Computed values

According to r²SCAN+U, Mg₂Ni₅O₈ (space group No. 71) has a calculated band gap of 0.00 eV.
At the hybrid DFT (HSE06) level, KNbSe3 (space group Cmc21) shows a calculated band gap of 0.39 eV.
According to DD-r²SCANH with spin-orbit coupling, BaPa2O6 (space group Immm) has a calculated band gap of 4.50 eV.
According to hybrid DFT (HSE06), Th(AsO₄)Cl (space group No. 12) has a calculated band gap of 5.66 eV.
At the r²SCAN+U level, CuFeF₆ (space group No. 13) shows a calculated band gap of 1.80 eV.
At the r²SCAN+U level, RuVO₂F₆ (space group No. 7) shows a calculated band gap of 1.03 eV.
According to hybrid DFT (HSE06), Rb2MgSi4 (space group F-43m) has a calculated band gap of 1.99 eV.
According to HSEsol, Mg₃Ti₂O₇ (space group No. 12) has a calculated band gap of 4.46 eV.